Task: estimate the r2SCAN result for HfZrBr<sub>7</sub>Cl (P1) (remark: doubtful: it includes the strain energy of another functional's geometry).
Answer: alloy formation enthalpy from the P2 parent compounds HfZrCl<sub>8</sub> and HfZrBr<sub>8</sub> 0.420 meV/atom